Computed values

compound & space group & theory & remark & maximum zone-center phonon frequency (no LO-TO splitting) [cm^-1] \\
\hline
Zr4Sc2C3 & C2/m & PBEsol & without LO-TO splitting & 579 \\